Within HISS, the (101) surface of ZrCo2Ni4 [I4/mmm, #139] (7.3 Å film) (remark: doubtful: it includes the strain energy of another functional's geometry) is found to have a surface formation energy of 1.44 J m-2.
Within r2SCAN+D3(BJ)-ATM, the (001) surface of MgY2 [Cmcm, #63] (5.4 Å film) is found to have a calculated Eg of 0.00 eV.
A two-dimensional crystal of SiSTe [P21/c, #14] (2 layers) was studied in rev-vdW-DF2, where its CBM depth below vacuum equals 3.84 eV.
Within LDA, a neutral Cu vacancy (next to 3 Al and 9 Cu) in Ag3Cu2Al3 [P3m1] (32-atom cell) is found to have an electronic density of states near the Fermi level (within about 0.4 eV) of 0.301 states/eV per atom.
Within LDA, an Al-on-Hg substitution (Al_Hg) (next to 1 Cl and 1 P) in Hg2PCl2 [C2/m, #12] (1 in 12) (remark: doubtful: it includes the strain energy of another functional's geometry) is found to have a substitutional energy of -1.72 eV.
The (100) surface of CaPdAuGa2 [P4/nmm] (6.3 Å film) was studied in r2SCAN+rVV10, where its E_vac − EF equals 3.83 eV.
Within HSE06, Sc8AsP5S2 [Immm, #71] (remark: doubtful: it includes the strain energy of another functional's geometry) is found to have a ΔHf of -1.83 eV/atom.
The (110) surface of Sc4Rh3Cu [P4/mmm, #123] (6.7 Å film) was studied in r2SCAN, where its E_vac − EF equals 3.92 eV.
Sb substituting for Se (site 2 of 3) in Zn6S2Se3Te [Cm] (1 in 9) was studied in PBEsol, where its calculated max. energy gap near EF equals 0.891 eV and its calculated energy of the lowest unoccupied state relative to the highest occupied state equals 0.000 eV.
The (11-20) surface of Co4NiCu2 [R-3m, #166] (6.2 Å film) was studied in r2SCAN, where its electronic density of states near the Fermi level (within about 0.2 eV) equals 0.745 states/eV per atom, its spin polarisation of the electronic states near the Fermi level equals -62.86 % and its maximum local spin moment equals 2.020 μ_B.
Within r2SCAN, the (010) surface of Cu2SiTe3 [Cc, #9] (6.2 Å film) is found to have an E_vac − EF of 5.25 eV.
The (110) surface of Mg3La4Ge [P4/mmm, #123] (11.1 Å film) was studied in r2SCAN, where its surface formation energy equals 0.81 J m-2.